Compound, Space group, Case, Theory, Remark, Total spin magnetic moment of the cell [Bohr magnetons], max. atomic spin moment m_s [Bohr magnetons]
V6Ni6O19Cl2, P1, intermediate defect pair, r²SCAN, doubtful, 12, 1.680
hexagonal GeSb4Te7, -, "molybdenum on the antimony site (site 2 of 2), 1 out of 12", r²SCAN, -, 3, 2.330
Mg3Rb2GeP4, C222, "silicon on the phosphorus site, 1 out of 16", vdW-DF2, -, 1, 0.510
B1 CdO, -, "nickel on the cadmium site, 1 out of 16", HSE06, -, 2, 1.758